Task: estimate the r²SCAN result for a Zn atom (neighbours O at 1.92, 1.95 and 1.99 Å; H at 1.62 Å; nearest metal Zn at 2.92 Å; 1.62 Å from the defect) at an O vacancy holding two H (charge 0; as two H on metals; the missing O was bonded to 3 In and 1 Zn; nearest metals Zn at 1.9 Å, In at 2.1 Å, In at 2.2 Å, In at 2.8 Å and In at 3.0 Å) in indium zinc oxide (amorphous, 1 In per 1 Zn) (remark: such values missed their lab check; a learned potential made the glass).
Answer: electric quadrupole interaction constant C_Q(⁶⁷Zn) -20.2 MHz and asymmetry parameter η of the electric field gradient tensor 0.51

Q: What does LAK on r²SCAN geometries give for a Zn atom (bonded to 4 O; 3.58 Å from the defect) at interstitial H (charge -1; as H on metal; nearest metals Zn at 1.7 Å, In at 1.9 Å, In at 2.8 Å, Zn at 2.8 Å and Zn at 2.9 Å) in indium zinc oxide (amorphous, 1 In per 5 Zn) (remark: such values missed their lab check; a learned potential made the glass; usually not the lowest form at this charge)?
A: The electric quadrupole interaction constant C_Q(⁶⁷Zn) is 12.9 MHz.